DFT results

At the r2SCAN level, Al6BAs7 [R3m, no. 160] shows a unit-cell parameter a of 3.936 Å, a c of 67.78 Å, a volumetric mass density of 3.820 g/cm3 and a mean nearest-neighbor separation of 2.374 Å.
According to PBEsol+DMFT, L12 Co3Ti [Pm-3m, no. 221] (uniaxial strain ε = +0.75% along [111]) has a largest long-lived d-shell local moment in the paramagnetic state of 0.340 μB, a maximum short-time (τ = 0) d-shell moment of 1.616 μB and a quasiparticle mass enhancement of 1.636.
At the LDA level, MgZn4Se5 [I4/mmm] shows an average DOS within approximately ±0.2 eV of the Fermi level of 0.249 states/eV per atom.
At the HSE06 level, Zr2N2Te [Immm, no. 71] (+2% isotropic strain within the (001) plane) shows a calculated Eg (direct) of 1.226 eV, a median of the optical transition energies of 5.175 eV, an energy relative to the unstrained structure of 11.95 meV per atom and a mean in-plane stress σ∥ (positive = tensile) of 4.973 GPa.
According to r2SCAN, Al6NP4As [P3m1, no. 156] (at a pressure of 8 GPa) has a median of the optical transition energies of 5.609 eV.
At the r2SCAN level, La5As4Bi [I4/mmm, no. 139] (uniaxial strain ∥ [110]: -3%, transverse dimensions constant) shows a reflectivity at 589 nm of 33.30 %, an index of refraction n for 589 nm light of 3.144, an extinction coefficient κ (λ = 589 nm) of 1.297, an index of refraction n for 193 nm light of 1.719 and an extinction coefficient κ (λ = 193 nm) of 2.498.
At the LAK level, Al4ZrGeS10 [Amm2] shows a calculated Eg (direct) of 1.291 eV.
At the PBEsol level, BiPd3 [I4/mmm, no. 139] shows a stiffness matrix element C13 of 137.0 GPa, a stiffness matrix element C33 of 188.5 GPa, a stiffness matrix element C44 of 38.45 GPa, a ν_VRH of 0.403, a longitudinal wave velocity of the polycrystalline aggregate of 3.866 km s⁻¹ and a polycrystalline shear wave velocity of 1.562 km s⁻¹.
According to B3PW91, ordered Hf0.8Zr0.2S2 [C2/m, no. 12] has a calculated Eg (direct) of 2.185 eV.
According to PBEsol, PtTa3S4Te4 [R3m, no. 160] has a calculated E_gap of 0.00 eV.
According to PBEsol, LaPtAlO6 [P312] has a volume of 12.8 Å3/atom.
According to HSE06, AlGeTaO6 [P42nm] (+1% uniaxial strain along [001]) has a unit-cell parameter a of 4.503 Å, a c of 8.856 Å, a volumetric mass density of 6.965 g/cm3, a mean nearest-neighbor separation of 1.905 Å, a min. Ge–1NN distance of 1.886 Å and a longest Ge–X distance (X = first-shell neighbor) of 1.906 Å.